Mo₃ReS₈ in Imm2, no. 44, uniaxial strain ε = +1.2% along [100] / PBE+D3(BJ) / calculated E_gap 0.0 eV